Compound  Space group  Method  Remark  ΔEf [eV/atom]
CuSi2  Fm-3m, cubic  r²SCAN  -  0.25
AuSbO2  P21/m, monoclinic  MACE-MPA-0 (machine-learned potential)  -  -0.89
ScMoFe4  F-43m, cubic  OFR2  doubtful  -0.03
Ca2AgSn  P4/mmm, tetragonal  OFR2  -  -0.47